Calculated properties

Task: estimate the r2SCAN+U result for barium gadolinium copper oxide (Ba2GdCu3O6) in P4/mmm (remark: with a line 98% as strong at 572 cm⁻¹).
Answer: position of the strongest IR band 334 cm⁻¹

Q: What does r2SCAN+U give for radium copper oxide (Ra2Cu3O5) in Cmmm (remark: with a line 88% as strong at 409 cm⁻¹)?
A: The position of the strongest IR band is 516 cm⁻¹.